First-principles data

We ran HSE06 on rubidium sodium lithium oxide (Rb$_{2}$Na$_{9}$LiO$_{6}$) (Pm) and found that its calculated band gap is 3.19 eV.
When CoFe3Se4 (P-42m) is calculated with r2SCAN, the volume is 22.1 Å³/atom.